DFT results

Formula, Space group, Method, Bulk modulus [GPa], experimental value
tetragonal NiFe2O4, "P4_122, no. 91", r²SCAN+rVV10, 203, "NiFe2O4 (Fd-3m): bulk modulus 187.7 GPa (polycrystal, 298 K, adiabatic)"
Ti3CdC2, P63/mmc, r2SCAN, 148, -
cubic FeCo7, "Fm-3m, no. 225", r2SCAN, 206, -
orthorhombic HfFeP, "Pnma, no. 62", r²SCAN+rVV10, 176, -
monoclinic Ag2HgSiSeS3, "Cm, no. 8", r2SCAN, 54, -
orthorhombic AlTaO4, "Cmmm, no. 65", r2SCAN, 238, -
TmBi, Fm-3m, r2SCAN, 61, -
WC-type ZrTe, -, r2SCAN, 100, -